| formula | space group | system | functional | remark | result |
|---|---|---|---|---|---|
| Pd₈Au₃ | - | slab model of the (100) surface, t_film ≈ 8 Å, surface ∥ parent {510}_cubic, outermost Pd → Pt | HSE06 hybrid DFT | - | mean density of states in a window of roughly ±0.2 eV centred on E_F 0.627 states/eV per atom |
| LaAuCuGa2 | P4/nmm | (110) surface, 8.7 Å film | DFT-LDA | doubtful | mean density of states in a window of roughly ±0.2 eV centred on E_F 0.550 states/eV per atom |
| Pd₆SnSb₂ | P6̄2m | (101̄0) face, 12.9 Å thick | DFT (PBEsol) | - | mean density of states in a window of roughly ±0.2 eV centred on E_F 0.376 states/eV per atom |
| IrRh₃Cu₃ | P6₃/m | (0001) face, 10.8 Å thick | HSE06 hybrid DFT | - | mean density of states in a window of roughly ±0.2 eV centred on E_F 0.663 states/eV per atom |
| MnRuCoSi | F4̄3m | (110) face, 8.1 Å thick | TM | - | mean density of states in a window of roughly ±0.2 eV centred on E_F 0.729 states/eV per atom; spin polarization near the Fermi level 45.56 %; maximum atom-resolved spin moment 3.464 μB |
| CaLaZnIn | F4̄3m | (110) face, 8.0 Å thick | r2SCAN meta-GGA | doubtful | mean density of states in a window of roughly ±0.2 eV centred on E_F 0.538 states/eV per atom |
| Ca6Zn5Ga | Cmmm | (010) surface, 22.9 Å film | r2SCAN+SOC | - | mean density of states in a window of roughly ±0.2 eV centred on E_F 0.631 states/eV per atom |
| CaMgZn₂Al | I4̄m2 | (100) face, 10.5 Å thick | HSE06 hybrid DFT | - | mean density of states in a window of roughly ±0.2 eV centred on E_F 0.438 states/eV per atom |
| Mg₃Y₂Cu | P6₃/mmc | (101̄0) face, 10.2 Å thick | SG4 | - | mean density of states in a window of roughly ±0.2 eV centred on E_F 1.011 states/eV per atom |
| Ir₃Si₂ | P3̄m1 | (112̄0) face, 6.0 Å thick | DFT (PBEsol) | - | mean density of states in a window of roughly ±0.2 eV centred on E_F 0.613 states/eV per atom |
| Rh₅Cu | C2/m | (010) face, 5.6 Å thick | r2SCAN+D3(BJ)-ATM | - | mean density of states in a window of roughly ±0.2 eV centred on E_F 1.695 states/eV per atom |
| Pd₄Ag | R3̄m | - | r2SCAN meta-GGA | - | mean density of states in a window of roughly ±0.2 eV centred on E_F 1.532 states/eV per atom |
| VCo₃Ga₂ | P4/mmm | - | HSE12s | - | mean density of states in a window of roughly ±0.2 eV centred on E_F 0.415 states/eV per atom |
| U₂Ir₂Sn | P4/mbm | - | DFT (PBEsol) | - | mean density of states in a window of roughly ±0.2 eV centred on E_F 2.059 states/eV per atom; spin polarization near the Fermi level 64.04 %; maximum atom-resolved spin moment 0.867 μB |
| tantalum diboride | I4₁/amd | (110) face, 11.2 Å thick | HSE06 hybrid DFT | - | mean density of states in a window of roughly ±0.2 eV centred on E_F 0.200 states/eV per atom |
| Ti₂Co₃Al₂ | R3m | (112̄0) face, 4.1 Å thick | r2SCAN meta-GGA | doubtful | mean density of states in a window of roughly ±0.2 eV centred on E_F 0.750 states/eV per atom; spin polarization near the Fermi level -7.79 %; maximum atom-resolved spin moment 1.741 μB |
| Zr₂VS₄Te₂ | Cm | two-dimensional crystal, 1 ML | r2SCAN+D3(BJ) | - | mean density of states in a window of roughly ±0.2 eV centred on E_F 0.310 states/eV per atom; spin polarization near the Fermi level 64.85 %; maximum atom-resolved spin moment 1.510 μB |
| CuGeAsS | R3m | (112̄0) face, 5.7 Å thick | DFT-LDA | - | mean density of states in a window of roughly ±0.2 eV centred on E_F 0.364 states/eV per atom |
| BaNi₂Si | R3̄m | - | DFT-LDA | - | mean density of states in a window of roughly ±0.2 eV centred on E_F 0.770 states/eV per atom; average Fermi velocity 3.972 10⁵ m/s |
| Mg₂NiSi | P6₃/mmc | (112̄0) face, 4.1 Å thick | HSE06 hybrid DFT | - | mean density of states in a window of roughly ±0.2 eV centred on E_F 0.336 states/eV per atom |
| Mg₂Pd₃Sb | - | slab model of the (112̄0) surface, film thickness ~9 Å, plane indexed on the ordered lattice, Cd replacing the outermost Mg atoms | vdW-DF2 | - | mean density of states in a window of roughly ±0.2 eV centred on E_F 0.373 states/eV per atom |
| MgTi₄InN₂ | P6̄m2 | - | r2SCAN+D3(BJ)-ATM | - | mean density of states in a window of roughly ±0.2 eV centred on E_F 0.555 states/eV per atom |
| WPd₄Au | Pmmm | (110) face, 6.8 Å thick | r2SCAN+D3(BJ)-ATM+SOC | - | mean density of states in a window of roughly ±0.2 eV centred on E_F 0.587 states/eV per atom |
| CsCuF3 | P4/mbm | (100) surface, 12.9 Å film | EV93 | - | mean density of states in a window of roughly ±0.2 eV centred on E_F 0.156 states/eV per atom; spin polarization near the Fermi level -9.27 %; maximum atom-resolved spin moment 0.708 μB |
| RhPtPd₄ | C2/m | (001) face, 4.2 Å thick | HSE06 hybrid DFT | - | mean density of states in a window of roughly ±0.2 eV centred on E_F 1.030 states/eV per atom |
| AgSn₄Se₅ | I4/m | (110) face, 19.6 Å thick | r2SCAN meta-GGA | - | mean density of states in a window of roughly ±0.2 eV centred on E_F 0.308 states/eV per atom |
| TaW₂Mo | Immm | (010) face, 6.7 Å thick | DFT (PBEsol) | - | mean density of states in a window of roughly ±0.2 eV centred on E_F 0.964 states/eV per atom |
| GaAlNAs | P222₁ | - | DFT (PBEsol) | - | mean density of states in a window of roughly ±0.2 eV centred on E_F 0.184 states/eV per atom; G_H 45.47 GPa; Young's modulus (Voigt–Reuss–Hill average) 119.6 GPa; polycrystalline Poisson's ratio ν (Hill average) 0.315; Vickers hardness H_V from an empirical formula 6.866 GPa; polycrystalline P-wave velocity 5.909 km/s |
| TiZnGa | P6̄m2 | (112̄0) face, 12.5 Å thick | DFT (PBEsol) | - | mean density of states in a window of roughly ±0.2 eV centred on E_F 0.585 states/eV per atom |
| SrCuSn₂ | Cmcm | (001) face, 9.0 Å thick | HSEsol | - | mean density of states in a window of roughly ±0.2 eV centred on E_F 0.371 states/eV per atom |
| LaFeSi₃ | I4mm | (100) face, 6.2 Å thick | r2SCAN meta-GGA | - | mean density of states in a window of roughly ±0.2 eV centred on E_F 0.686 states/eV per atom |
| CCOC | I4/mmm | (100) face, 9.6 Å thick | HSEsol | - | mean density of states in a window of roughly ±0.2 eV centred on E_F 0.091 states/eV per atom |